Computed values

Pb2TeBr2 in R-3m; r²SCAN+rVV10; formation energy: -0.92 eV/atom
Al2Te5 in Cmc2_1; r²SCAN+D3(BJ) (remark: without LO-TO splitting); highest zone-center phonon frequency: 387 cm-1
Ga3AlPAs3 in P3m1, +1% biaxial strain in the (0001) plane; DFT (PBEsol); energy relative to the unstrained cell: 2.309 meV/atom; mean in-plane stress, positive in tension: 1.651 GPa
Tl2SeSO5 in P1, on the lattice of Cs2SeSO5; DD-r²SCANH; theoretical band gap: 6.22 eV
SnTiO3 in P2_1/m, +2.4% biaxial (010) strain at constant perpendicular cell length; rVV10; energy relative to the unstrained cell: 4.836 meV/atom; mean in-plane stress, positive in tension: 1.905 GPa
Th3Te3H3IBr2 in Cm; HSE06+D3(BJ); theoretical smallest direct gap: 2.791 eV; hole mass (harmonic mean over directions): 0.809 m_e; shear modulus (Hill average): 24.43 GPa; Young's modulus (Hill average): 60.34 GPa; Poisson's ratio (Hill average): 0.235
TaNbGe in I4mm; WC; theoretical band gap: 0.00 eV
Zn2Sn2AsSb3 in C2; HSE06 hybrid DFT; volume: 30.1 Å³/atom
TiMo2NbC2 in Pm; r²SCAN+rVV10; formation energy: -0.48 eV/atom
LaPtNiZn in R3m; PET-OMat-S (machine-learned potential); formation energy: -0.66 eV/atom
1T-TaTe2 in P-3m1; vdW-DF-cx (remark: without LO-TO splitting); highest zone-center phonon frequency: 217 cm-1
V4RhAu3 in I4/mmm, on the lattice of Ta4RhAu3; DFT (PBEsol); density of states within about 0.2 eV of the Fermi level: 1.126 states/eV per atom; largest spin moment on one atom: 0.000 μB
Mg3HgS3Se in Cm; AM05; hole mass (harmonic mean over directions): 0.625 m_e
AuSbS2 in Cm; rSCAN; theoretical band gap: 0.00 eV
gallium(II) sulfide (GaS) in C2/m; HSEsol; theoretical band gap: 2.62 eV; vs experiment: GaS (phase not stated): band gap 2.5 eV (indirect, bulk)
Zr4CO in P2/m; r2SCAN meta-GGA; bulk modulus: 146 GPa
VPd3 in R-3m; LAK; net magnetic moment: 0.37 μB/atom
La2CuSi3 in P-6m2, in the La2AgSi3 lattice; r2SCAN meta-GGA; theoretical band gap: 0.00 eV
Sn5S2Se2Te in R3m; HSE03; theoretical band gap: 0.29 eV
NaLiS in P4/nmm; DFT (PBEsol); volume: 17.2 Å³/atom
BaB2GeO6 in R-3; DFT (PBEsol); bulk modulus: 119 GPa
AgHg2ScSe4 in I-42m; HSE06 hybrid DFT; theoretical smallest direct gap: 1.550 eV
TaNbTi2C3 in R3m; WC; density of states within about 0.2 eV of the Fermi level: 0.487 states/eV per atom
Mg3Hg3Se4Te2 in P3m1; PET-OMat-S (machine-learned potential) (remark: without LO-TO splitting); highest zone-center phonon frequency: 269 cm-1
AlGaSbBi in I2_12_12_1; DFT-LDA; formation energy: -0.05 eV/atom
SrCa2PbTe2Se2 in P2/m; r²SCAN-L; formation energy: -1.63 eV/atom
Ti2ZrVGe2 in P-4m2, (001) plane strained biaxially by -1.5%; DFT (PBEsol); lowest optical phonon at the zone centre (negative if imaginary): 111.6 cm⁻¹
NaFeS2 in C2/m; r2SCAN meta-GGA (remark: not the ground state; doubtful); mean distance from Na to its 6 nearest neighbours: 2.975 Å
MgAlPSe in R3m; r2SCAN meta-GGA; theoretical band gap: 2.64 eV
tetragonal potassium azide, -3% [100] uniaxial strain, lateral dimensions fixed; DFT (PBEsol); static dielectric constant: 5.5; vs experiment: unstrained KN3 (I4/mcm): static permittivity 6.9
Au2In2S3Se in C2; HSE06 hybrid DFT; lowest optical phonon at the zone centre (negative if imaginary): 46.76 cm⁻¹
W3Zn2CdGa6 in Fmmm; DFT (PBEsol); bulk modulus: 160 GPa